Computed values

1. hexagonal ReB2 (P63/mmc), Al substituting for B, 1 in 16: GGA-PBEsol lattice constant a 2.935 Å, unit-cell edge length c 7.572 Å, average distance from the dopant site to its 3 nearest neighbors 2.029 Å, volume change per atom 4.243 %
2. B11 CuTi(1 0 0) surface, 7.7 Å thin film: EAM (force field) γ_surf 1.69 J/m^2
3. monoclinic NbTi5N6(1 0 0) surface (#12), 13.5 Å thin film: optB88-vdW (remark: doubtful: it includes the strain energy of another functional's geometry) γ_surf 2.95 J/m^2
4. zinc-blende BiIn(1 1 0) surface, 9.7 Å thin film: GGA-PBE ionization potential (IP) 4.13 eV
5. orthorhombic Co2Rh(0 1 0) surface (#71), 7.2 Å thin film: GGA-PBE work function Φ 4.61 eV
6. AlCu (P-6m2), (11-20) surface, 6.9 Å film: GGA-PBEsol average nearest-neighbor distance 2.474 Å, z_max − z_min of the slab's atomic positions 5.624 Å, shortest interatomic distance 2.445 Å
7. rhombohedral GaLiAsI (#160): GGA-PBE computed width of the largest electronic gap close to EF 0.708 eV, computed energy of the lowest unoccupied state relative to the highest occupied state 0.708 eV
8. tetragonal AlNaSi(1 0 0) surface (#129), 4.1 Å thin film: PBE+D3(BJ) (remark: doubtful: it includes the strain energy of another functional's geometry) γ_surf 0.88 J/m^2
9. CuAu-type PtNi(1 0 1) surface, 13.0 Å thin film: GGA-PBE magnetization M 0.55 μB per atom
10. monoclinic ZnCd5Se3Te3 (#8): AM05 hole effective mass mh* harmonically averaged over directions 0.177 m_0
11. hexagonal Ti3C2Si (#194), Al_Si center, on 1 of 8 sublattice sites: GGA-PBEsol substitution energy E_sub 0.52 eV
12. orthorhombic Ti2CaBaO6 (#38): r²SCAN+rVV10 computed width of the largest electronic gap close to EF 2.529 eV, computed energy of the lowest unoccupied state relative to the highest occupied state 2.529 eV
13. tetragonal Ni2YSi2 (#139), Sb_Si center, on 1 of 10 sublattice sites: MS2 (remark: doubtful: it includes the strain energy of another functional's geometry) substitution energy E_sub 0.39 eV
14. orthorhombic MoWSi4(0 1 0) surface (#65), 11.7 Å thin film: GGA-PBEsol average nearest-neighbor distance 2.551 Å, z_max − z_min of the slab's atomic positions 10.25 Å, shortest interatomic distance 2.510 Å
15. ZrHfP2Cl2, atomically thin sheet: HSE06@PBE (remark: doubtful: the step to a band edge, which was taken from another method's bands, may not hold here) ionization potential (IP) 6.20 eV
16. c-Si, neutral Cu_i center, 54-atom supercell, referenced to the pure elements: revPBE formation energy E_f 1.51 eV